First-principles data

Calculations on an As dangling bond (backed by one As, one Ga and one In) with added F near the interface of Al2O3 on As-terminated In0.5Ga0.5As(001) (1.3 Å deep in In$_{0.5}$Ga$_{0.5}$As, measured from interface 2, its As-terminated (001) bottom face adjoining Al$_{2}$O$_{3}$) with HSE06 (remark: one site in one model; the passivant doesn't stay bonded at the defect; the defect moves or rebonds away from this site; this method missed its lab check) yield an isotropic HFCC (75As) of the atom with the largest spin population, charge state -1 of 264.2 MHz.
With optB88-vdW//r2SCAN+rVV10, we obtain for the reaction SiH3Cl → SiH3* + Cl* on clean p(2×2)-reconstructed Si$_{0.5}$Ge$_{0.5}$(100) surface with asymmetric dimers (surface cell area 1.22 nm²) (remark: not checked against measurements; one random arrangement of the alloy) a reaction energy from the separated reactants to the adsorbed products of -1.48 eV.
Calculations on the dissociation of adsorbed HI into adsorbed H and I on Al/Rh-terminated RhAl(110) with harmonic transition-state theory on RPBE//rev-vdW-DF2 (remark: the saddle is mainly another motion than the bond's breaking) yield a 200 °C forward rate constant, log10(k/s⁻¹) of 12.0, a 300 °C forward rate constant, log10(k/s⁻¹) of 12.0, a 400 °C forward rate constant, log10(k/s⁻¹) of 12.0, a log10 of the reverse rate coefficient in s⁻¹ per surface site at 300 °C, for unit coverages of the reacting species of -2.6 and a reactive sticking coefficient at 300 °C (log10) of -1.9.
Calculations on the second transition state in the aqueous cleavage of the Zr-N bond of Zr(OH)3-NH2 (a cluster model of the oxidised surface of a nitride of Zr) by F⁻ (3 further explicit waters, etchant at 1 mol/L, a path on which the metal first binds the new group; at this point: Zr-N breaks) with B3LYP-D4/C-PCM yield a d(Zr–N) for the bond to the leaving group of 3.121 Å and an abs(ν$_{imag}$) of 94 cm-1.
With r2SCAN on r2SCAN+rVV10 geometries, we obtain for a free-standing (100) film of 7 cation layers cut from body-centred tetragonal (P42/mnm) AlN (indices based on a 5.3 × 5.3 × 3.1 Å unit cell, bare surfaces) (remark: not checked against measurements) a surface energy per unit area (mean of both faces) of 1.76 J/m^2, an energy relative to bulk wurtzite (P63mc) of 320.1 meV per cation, an energy of the crystal that it was cut from relative to the bulk wurtzite (P63mc) phase of 63.7 meV per cation and a size of the vacuum-level shift from one face to the other of 0.00 eV.
Calculations on CO2 adsorbed on bare amorphous InGaZnO4 (coverage 0.86 per nm², intact) with RPBE-D3//r2SCAN+rVV10 (remark: not checked against measurements; one small patch, and a learned potential made the glass; a bond of the surface opens) yield an adsorption energy, defined as E(adsorbate/surface) − E(surface) − E(free adsorbate) of -0.50 eV.
Calculations on the reaction NH2* + Hhfac → hfac* + NH3 (Hhfac = hexafluoroacetylacetone (enol)) on amorphous Si$_{3}$N$_{4}$, surface groups: 4.3 NH$_{2}$/nm² + 4.3 NH/nm² (surface cell area 1.16 nm²) with r2SCAN+rVV10 (remark: not checked against measurements; its edge-sharing tetrahedra may be unusually reactive; one patch of a glass that a learned potential made; the slab has a lower form) yield a reaction energy from the separated reactants to the adsorbed products of -0.80 eV, a reaction energy including product desorption, relative to the separated reactants of -0.66 eV and a desorption energy of the gaseous by-product of 0.15 eV.
With rev-vdW-DF2, we obtain for C_Se adjacent to V_Se in the same Se plane, free-standing 2H-WSe$_{2}$ single layer (remark: not checked against measurements) a binding energy E$_{b}$ (positive = bound) for neutral pair from neutral constituents of -0.02 eV.
Calculations on BaRh$_{2}$P$_{2}$ (space group I4/mmm) (structure optimized with r2SCAN) with HSE06 + Boltzmann transport with a constant relaxation time (remark: the same calculation in r2SCAN missed its lab check on Hall coefficients for a constant mean free path; a component's sign depends on the scattering that is assumed) yield an ordinary Hall coefficient R$_{0}$ at 295 K in a weak field parallel to a (negative for electron-like carriers) of 0.330 ×10⁻¹⁰ m³/C, a 295 K low-field ordinary Hall coefficient (B along c, electrons negative, holes positive) of -0.684 ×10⁻¹⁰ m³/C and an ordinary Hall effect (OHE) coefficient averaged over orientations at 295 K (weak field, negative for electrons) of -0.008 ×10⁻¹⁰ m³/C.
With ωB97M-V/SMD//B3LYP-D4, we obtain for the aqueous oxidation of the Ge-H bond of GeH(SiH3)F-H (a cluster model of SiGe) by peracetic acid (3 further explicit waters, etchant at 1 mol/L, multistep oxidation) (remark: this method missed its lab check) an electronic energy ΔE of the prereaction complex referenced to the free reactants of -33.4 kJ mol⁻¹, an adduct-intermediate electronic energy measured from the reactants at infinite separation of -38.7 kJ mol⁻¹ and an electronic energy of the product complex relative to the isolated reactants of -426.2 kJ mol⁻¹.
With dielectric-dependent range-separated hybrid r2SCAN, we obtain for tin adatom on free-standing monolayer hexagonal BN a most stable charge state for E$_{F}$ at midgap of 0.00 e, a q$_{max}$ (stable charge states) of 1 e and a lowest accessible stable charge state q of -1 e.
With r2SCAN with HSE06 band edges, we obtain for substitutional fluorine (F$_{\mathrm{Ge}}$) in α-Ge (remark: an unsure finite-size correction; not converged with the cell's size; spin-orbit coupling matters here, and is left out; a charge may not be stable; this method missed its lab check) a trap level E$_{t}$ − E$_{v}$ (-/3-) of 0.60 eV and a trap depth E$_{c}$ − E$_{t}$ (-/3-) of 0.16 eV.